[PBEsol+DMFT] L10 FePt in P4/mmm: largest long-lived d-shell local moment in the paramagnetic state = 2.670 Bohr magnetons, largest equal-time local magnetic moment of any d shell = 2.872 Bohr magnetons
[r²SCAN+SOC] CoCu4 in C2/m: net magnetization = 0.36 μ_B/atom